First-principles data

* WTiSe4, sheet: MACE-MPA-0 (machine-learned potential) lowest optical-branch frequency at the BZ center (negative for an imaginary mode) 86.74 1/cm
* AgTaO3 [Pm-3m], -2% biaxial strain in the (001) plane: DFT-PBEsol (remark: doubtful) hole conductivity effective mass (directional harmonic mean) 0.832 m_e